We ran HISS on a Ga dangling bond (backed by two As and one O) with added O near the interface of Al2O3 on cation-terminated In0.5Ga0.5As(001) (0.4 Å into the In0.5Ga0.5As from interface 1, its upper cation-terminated (001) face against Al2O3) (remark: one site in one model; one charge is only metastable; a lower structure may be missing; the passivant also bonds to other atoms; includes a wider rearrangement of the stack; the same calculation in HSE06 missed its lab check) and found that its Fermi level position above the In0.5Ga0.5As VBM where the stable charge state changes between 0 and -1 is -0.13 eV.
When an In vacancy near the interface of In0.5Ga0.5As strained in-plane to the InP(001) lattice (2.2 Å deep in In0.5Ga0.5As, measured from interface 1, 4-fold coordinated by As) is calculated with HISS (remark: one site in one model; a metastable level in HSE06; the defect moves or rebonds away from this site; the same calculation in HSE06 missed its lab check), the Fermi level position above the In0.5Ga0.5As VBM where the stable charge state changes between +3 and +2 is 0.36 eV.